Na3Ba3AsSb2 (space group P-62m), (10-10) surface, 7.2 Å film by BEEF-vdW -> VBM depth below vacuum 3.17 eV
GaZn2CuTe4 (space group I-42m), point defect Bi_Te, 1/16 substitution by r2SCAN -> substitution energy E_sub 1.65 eV